Computed values

W3Si2Ge4 in Fmm2
functional: SevenNet-l3i5 (machine-learned potential)
shear modulus (Hill average): 92.43 GPa
Young's modulus (Hill average): 239.7 GPa
highest zone-centre vibration of the computed cell: 374.9 cm⁻¹
energy of mixing from WSi2 and WGe2 in the I4/mmm structure: 14.59 meV/atom
Poisson's ratio (Hill average): 0.297
longitudinal speed of sound in a polycrystal: 5.336 km/s

monoclinic NbVO5 in #8, Hf(Nb), substitution level 1/4
functional: r²SCAN
lattice constant a: 12.30 Å
lattice constant b: 3.736 Å
lattice constant c: 4.055 Å
mean distance from the doped site to its 6 nearest neighbours: 2.060 Å
change in volume per atom: 1.534 %

monoclinic ordered NiGe0.5Si0.5 in #11
functional: r²SCAN
remark: doubtful: it includes the strain energy of another functional's geometry
formation energy: -0.36 eV/atom

orthorhombic BC2N in #17, neutral Va(C) (next to 2 C and 2 N), 64-atom simulation cell, -0.8% equibiaxial strain parallel to (010)
functional: PBEsol
mean outward shift of the defect site's first shell of neighbours: 0.145 Å
largest shift of a host atom: 0.173 Å

Zn2STe in P3m1, neutral Te-on-Zn antisite (site 6 of 6), 36-atom cell
functional: PBEsol
net spin moment of the cell: 0.089 μB
largest spin moment on one atom: 0.019 μB

Pt2S2SeTe in P3m1
functional: PBE+D3(BJ)
volume: 19.4 Å³/atom

hexagonal zinc telluride in #186, (11-20) facet, t_film = 6.5 Å
functional: WC
ionization potential: 5.53 eV
experiment: ZnTe (cubic): ionisation energy 5.76 eV (298 K, photoelectric threshold)

trigonal ordered Ga0.5Al0.5P0.5Sb0.5 in #156, (11-20) facet, t_film = 6.1 Å
functional: PBE
ionization potential: 5.15 eV

monoclinic In2Ga2P3Bi in #8, Sn(In) (next to 4 P), Sn doping level: 12.5%
functional: PBEsol
lattice constant a: 14.12 Å
lattice constant b: 3.990 Å
lattice constant c: 7.318 Å
mean distance from the doped site to its 4 nearest neighbours: 2.718 Å
change in volume per atom: 0.223 %

monoclinic In5AlAs6 in #8
functional: HSEsol
theoretical widest gap near the Fermi level: 0.589 eV
theoretical gap between filled and empty levels: 0.589 eV

tetragonal KNb4O5F in #123, B(O) (4-fold site), B doping level: 10%
functional: r²SCAN
lattice constant a: 4.171 Å
lattice constant c: 8.481 Å
mean distance from the doped site to its 4 nearest neighbours: 2.122 Å
change in volume per atom: 1.765 %

orthorhombic Au3In in #59
functional: BLYP
density of states within about 0.2 eV of the Fermi level: 0.317 states/eV per atom